Computed values

r2SCAN+D4 predicts that Nb3Te2I6 (P3m1) has an E_form of -0.59 eV per atom.